Calculated properties

Task: estimate the DFT-r2SCAN result for a (10-17) slab of Cu6Ge [R-3m] (remark: on (10−17), next to Cu).
Answer: barrier to splitting gaseous H2 in r2SCAN 0.3 eV, energy of H2's fragments side by side in r2SCAN -0.69 eV and transition-state energy for splitting H2 in r2SCAN 0.30 eV

Task: estimate the DFT-r2SCAN result for Nb4Pb2Ta19 [P4/mmm].
Answer: bulk modulus 159 GPa